Simulation summary

trigonal intermetallic RhCo4Ni in P3m1
functional: PBEsol
volume: 11.1 Å³/atom

trigonal intermetallic Nb3Al2Mo4 in P-3m1
functional: r2SCAN
lattice constant a: 4.534 Å
lattice constant c: 8.274 Å
density: 8.078 g/cm³
mean distance to the nearest neighbour: 2.645 Å
shortest distance from Nb to its first shell of neighbours: 2.659 Å
longest distance from Nb to its first shell of neighbours: 3.229 Å

rock-salt CdS in Fm-3m, +1.2% biaxial strain in the (111) plane
functional: LDA
energy relative to the unstrained cell: 2.325 meV/atom
mean in-plane stress, positive in tension: 1.579 GPa

Cs2HI in P4/mbm, +1% biaxial strain in the (001) plane
functional: PBEsol
hole mass (harmonic mean over directions): 2.931 m_e
energy relative to the unstrained cell: 0.476 meV/atom
mean in-plane stress, positive in tension: 0.223 GPa